DFT results

DFT-r2SCAN gives tetragonal Ba₃Si₄H₂ (P4₂/mnm) an electronic permittivity by r2SCAN of 9.31.
DFT-r2SCAN gives hexagonal Na₃As (P6₃/mmc) an electronic permittivity by r2SCAN of 7.15.
DFT-r2SCAN gives LuCu5S4 (P2/m) an electronic permittivity by r2SCAN of 9.26.
DFT-r2SCAN predicts that zircon-type ScVO4 (I41/amd) has an electronic permittivity by r2SCAN of 4.66.
DFT-r2SCAN gives chalcopyrite ZnGeP₂ an electronic permittivity by r2SCAN of 10.42. When ZnGeP2 (I-42d) is measured, the electronic permittivity is 10.07 (chalcopyrite).
DFT-r2SCAN gives orthorhombic AgInS₂ (Pna2₁) an electronic permittivity by r2SCAN of 6.33.
DFT-r2SCAN predicts that monoclinic Sr₂HfGeO₆ (C2/m) has an electronic permittivity by r2SCAN of 4.01.
DFT-r2SCAN gives TlV3O8 (P21/m) an electronic permittivity by r2SCAN of 4.91.
DFT-r2SCAN gives cubic ScGa₃N₄ (Pm3̄m) an electronic permittivity by r2SCAN of 8.31.
DFT-r2SCAN gives orthorhombic Y₂NCl₃ (Ibam) an electronic permittivity by r2SCAN of 4.08.
DFT-r2SCAN predicts that tetragonal Li₂BeH₄ (P4̄2c) has an electronic permittivity by r2SCAN of 2.04.
DFT-r2SCAN predicts that orthorhombic RaLu₂O₄ (Cmcm) has an electronic permittivity by r2SCAN of 4.14.